First-principles data

Ga on Ti's site in rutile TiO2 (P42/mnm) (charge 0, spin 1/2, about C1 symmetry, nucleus: Ti with 6 O at 1.84 to 2.14 Å, 2.14 Å from the atom with the most spin) was studied in r²SCAN on HSE06 geometries, where its quadrupole coupling constant eQV_zz/h for titanium-47 equals -13.8 MHz and its Voronoi atomic spin population ρ equals -0.024 electrons.